{"formula": "LaCu2F8", "sg": "I422", "case": "neutral Xe interstitial, 33-atom cell, from the pure elements", "xc": "SevenNet-0 (machine-learned potential)", "remark": "doubtful", "formation energy [eV]": 1.34}
{"formula": "Ba2Pd4AuSn3 intermetallic", "sg": "P-4m2", "case": "neutral gold-site vacancy (V_Au), 40-atom cell, from the pure elements", "xc": "DFT (r2SCAN)", "formation energy [eV]": 1.05}
{"formula": "SrAu2ZnGa intermetallic", "sg": "I-4m2", "case": "neutral gallium antisite on the gold site (Ga_Au), 25-atom cell, from the pure elements", "xc": "TM", "remark": "doubtful: it includes the strain energy of another functional's geometry", "formation energy [eV]": -0.01}
{"formula": "YZnIn2 intermetallic", "sg": "P4/mmm", "case": "neutral zinc antisite on the indium site (Zn_In), 32-atom cell, from the pure elements", "xc": "hybrid DFT (HSE06)", "remark": "doubtful: it includes the strain energy of another functional's geometry", "formation energy [eV]": 0.34}
{"formula": "NaTl2AlF6 (sodium thallium aluminum fluoride)", "sg": "Fm-3m", "case": "neutral aluminum-site vacancy (V_Al), 40-atom cell, from the pure elements", "xc": "r2SCAN+D3(BJ)-ATM", "formation energy [eV]": 13.17}
{"formula": "IrNiCu2Al4 intermetallic", "sg": "Cmm2", "case": "neutral iridium-site vacancy (V_Ir), 32-atom cell, from the pure elements", "xc": "AM05", "remark": "doubtful: it includes the strain energy of another functional's geometry", "formation energy [eV]": 3.02}
{"formula": "VRu2Zn", "sg": "P4/mmm", "case": "neutral Zn vacancy, 32-atom cell, from the pure elements", "xc": "vdW-DF3-opt2", "remark": "doubtful: it includes the strain energy of another functional's geometry", "formation energy [eV]": 2.60}
{"formula": "Au2AgIn2Sn intermetallic", "sg": "P-4m2", "case": "neutral indium antisite on the silver site (In_Ag), 24-atom cell, from the pure elements", "xc": "hybrid DFT (HSE06)", "remark": "doubtful: it includes the strain energy of another functional's geometry", "formation energy [eV]": -0.86}
{"formula": "Nb3Hf5CN7", "sg": "Pm", "case": "neutral carbon interstitial (C_i), 32-atom cell, from the pure elements", "xc": "DFT (LDA)", "remark": "doubtful: it includes the strain energy of another functional's geometry", "formation energy [eV]": 4.49}
{"formula": "TiTaNi2Si2", "sg": "Amm2", "case": "neutral Si vacancy (14-fold site), 24-atom cell, from the pure elements", "xc": "DFT (r2SCAN)", "formation energy [eV]": 1.85}
{"formula": "MgPd2Cu intermetallic", "sg": "P4/mmm", "case": "neutral palladium antisite on the magnesium site (Pd_Mg), 32-atom cell, from the pure elements", "xc": "DFT (PBEsol)", "formation energy [eV]": 1.63}
{"formula": "CrWN2", "sg": "Cm", "case": "neutral Cr-on-N antisite (site 1 of 2), 32-atom cell, from the pure elements", "xc": "SevenNet-l3i5 (machine-learned potential)", "formation energy [eV]": 4.58}
{"formula": "SrScAs (strontium scandium arsenide)", "sg": "P4/nmm", "case": "neutral scandium antisite on the arsenic site (Sc_As), 48-atom cell, from the pure elements", "xc": "hybrid DFT (HSE06)", "remark": "doubtful: it includes the strain energy of another functional's geometry", "formation energy [eV]": 5.21}
{"formula": "PbFe2HfO6 (lead iron hafnium oxide)", "sg": "Amm2", "case": "neutral oxygen interstitial (O_i), 30-atom cell, from the pure elements", "xc": "DFT (r2SCAN)", "remark": "not the ground state; doubtful: it includes the strain energy of another functional's geometry", "formation energy [eV]": 0.36}
{"formula": "LaAu4Ga3 intermetallic", "sg": "P4/mmm", "case": "neutral gold interstitial (Au_i), 32-atom cell, from the pure elements", "xc": "r2SCAN+SOC", "remark": "doubtful: it includes the strain energy of another functional's geometry", "formation energy [eV]": 0.14}
{"formula": "Zn3Hg3Se4Te2", "sg": "Cm", "case": "neutral zinc interstitial (Zn_i), 36-atom cell, from the pure elements", "xc": "DFT (r2SCAN)", "formation energy [eV]": 0.46}
{"formula": "Ba8IrO2 (barium iridium oxide)", "sg": "P-1", "case": "neutral barium-site vacancy (V_Ba) (4-fold site), 33-atom cell, from the pure elements", "xc": "DFT (PBEsol)", "formation energy [eV]": 1.13}
{"formula": "Y3Ir2NiAl3", "sg": "P31m", "case": "neutral Ir vacancy, 27-atom cell, from the pure elements", "xc": "DFT (r2SCAN)", "formation energy [eV]": 1.99}
{"formula": "Zr2TiC2 (zirconium titanium carbide)", "sg": "C2/m", "case": "neutral titanium-site vacancy (V_Ti), 30-atom cell, from the pure elements", "xc": "hybrid DFT (HSE06)", "remark": "doubtful: it includes the strain energy of another functional's geometry", "formation energy [eV]": 4.92}
{"formula": "K2Sn2S5", "sg": "C2/c", "case": "neutral S vacancy (site 3 of 3), 36-atom cell, from the pure elements", "xc": "hybrid DFT (HSE06)", "formation energy [eV]": 1.09}
{"formula": "Au4AgCu2Sn5 intermetallic", "sg": "P3m1", "case": "neutral gold-site vacancy (V_Au) (site 4 of 4), 36-atom cell, from the pure elements", "xc": "rev-vdW-DF2", "remark": "doubtful: it includes the strain energy of another functional's geometry", "formation energy [eV]": 0.29}
{"formula": "ThIrSi3", "sg": "I4mm", "case": "neutral Th vacancy, 25-atom cell, from the pure elements", "xc": "SevenNet-l3i5 (machine-learned potential)", "formation energy [eV]": 3.33}
{"formula": "Fe3Co5", "sg": "R-3m", "case": "neutral Co vacancy (next to 8 Co), 32-atom cell, Fe-rich", "xc": "PET-OMat-S (machine-learned potential)", "formation energy [eV]": 1.34}
{"formula": "trigonal BaSi2", "sg": "P-3m1", "case": "neutral barium-site vacancy (V_Ba), 27-atom cell, Ba-rich", "xc": "DFT (r2SCAN)", "formation energy [eV]": 2.61}